DFT results

crystal	case	method	remark	E_t − E_v (+2/+1), Si0.25Ge0.75 [eV]	E_t − E_v (+1/0), Si0.25Ge0.75 [eV]
Ge dangling bond (backed by two Ge and one Si) with added SH near the interface of SiO2 on relaxed Si0.25Ge0.75(001)	0.5 Å into the Si0.25Ge0.75 from interface 2	TASK	one site in one model; one charge is only metastable; a lower structure may be missing; the passivant also bonds to other atoms; its rebonding leaves an atom further out short of a bond; its depth differs with its charge; the same calculation in HSE06 missed its lab check	-0.62	-1.68